First-principles data

DFT-r2SCAN gives La2Cu4AlSn3 (P-4m2) an interband ε2 (3 eV) of 13 and an interband ε2 (5 eV) of 9.0.
DFT-r2SCAN gives HfZn2Si (P4/mmm) an interband ε2 (0.5 eV) of 27, an interband ε2 (0.75 eV) of 19, an interband ε2 (1 eV) of 15, an interband ε2 (1.25 eV) of 13, an interband ε2 (1.5 eV) of 12 and an interband ε2 (2 eV) of 20.
DFT-r2SCAN gives Pt₉Y₂Sr (R3̄m, No. 166) an interband ε2 (3 eV) of 13 and an interband ε2 (5 eV) of 5.6.
DFT-r2SCAN gives Al₃Ag₄MgSr₂ (P4̄m2, No. 115) an interband ε2 (3 eV) of 4.0 and an interband ε2 (5 eV) of 3.6.
DFT-r2SCAN predicts that oP10-iron tetraboride has an interband ε2 (0.5 eV) of 29, an interband ε2 (0.75 eV) of 21, an interband ε2 (1 eV) of 17, an interband ε2 (1.25 eV) of 16, an interband ε2 (1.5 eV) of 11 and an interband ε2 (2 eV) of 5.3.
r²SCAN+rVV10 predicts that GaY₈Te₄Se₃ (R3̄m, No. 166) has an interband ε2 (0.5 eV) of 47, an interband ε2 (0.75 eV) of 14, an interband ε2 (1 eV) of 8.4, an interband ε2 (1.25 eV) of 15, an interband ε2 (1.5 eV) of 12 and an interband ε2 (2 eV) of 6.3.
DFT-r2SCAN gives Y4RuZn3 (Pmmm) an interband ε2 (0.5 eV) of 61, an interband ε2 (0.75 eV) of 31, an interband ε2 (1 eV) of 19, an interband ε2 (1.25 eV) of 15, an interband ε2 (1.5 eV) of 12 and an interband ε2 (2 eV) of 17.
DFT-r2SCAN gives AgCuSc (P4/nmm, No. 129) an interband ε2 (3 eV) of 9.5 and an interband ε2 (5 eV) of 8.0.